1. monoclinic Al7Rh2Ru5 (P2/m): GGA-PBEsol density of states within about 0.4 eV of the Fermi level 0.606 states/eV per atom
2. Si7C5Ge2 (Imm2), Sb substituting for Ge, 1 in 4: GGA-PBEsol density of states within about 0.4 eV of the Fermi level 0.113 states/eV per atom
3. trigonal Al3CrHf3Ge2 (P31m): r²SCAN density of states within about 0.4 eV of the Fermi level 0.416 states/eV per atom
4. monoclinic GaAl2La3Ca6N3 (C2/m): r²SCAN density of states within about 0.4 eV of the Fermi level 0.751 states/eV per atom, shear modulus (Hill average) 36.33 GPa, Young's modulus (Hill average) 89.98 GPa, highest zone-centre vibration of the computed cell 364.3 cm⁻¹, energy of mixing from Ca2LaAlN and Ca2LaGaN in the P4/mmm structure 0.640 meV/atom, Poisson's ratio (Hill average) 0.239
5. tetragonal PdMoHf4 (P4/mmm), Y substitutional on Hf (next to 9 Hf, 1 Mo and 4 Pd), 1 out of 16: r²SCAN density of states within about 0.4 eV of the Fermi level 1.157 states/eV per atom
6. gamma-Nb4N3 (I4/mmm): r2SCAN+SOC density of states within about 0.4 eV of the Fermi level 0.376 states/eV per atom
7. tetragonal AlCu2AgS4 (I-42m), Cd substitutional on Al, 1 out of 4: r²SCAN density of states within about 0.4 eV of the Fermi level 0.650 states/eV per atom
8. tetragonal ordered LaAg2In0.5Ga1.5 (P-4m2), Si substitutional on In, 1 out of 4: vdW-DF density of states within about 0.4 eV of the Fermi level 0.600 states/eV per atom